We ran r2SCAN meta-GGA on Ba2RhTiO6 (Fm-3m) and found that its cell volume per atom is 13 Å³/atom. We ran r2SCAN meta-GGA on Ag4 Sr2 Zn3 (No. 69) and found that its (ρλ)_max (worst transport axis) is 16.3 ×10⁻¹⁶ Ω m².